Simulation summary

* B2 TaRu (Pm-3m): r2SCAN meta-GGA formation energy from the elements -0.3 eV/atom
* Ti3NiSi8 (Cmmm, orthorhombic): DFT (PBE) (remark: doubtful: it includes the strain energy of another functional's geometry) formation energy from the elements -0.3 eV/atom